Simulation summary

PbCs2Cl2At2 [I4/mmm] by LDA → theoretical smallest direct gap 2.165 eV
Al2InBN4 [P-42m], +2.4% uniaxial strain parallel to [001] by DD-PBE0 → theoretical smallest direct gap 3.438 eV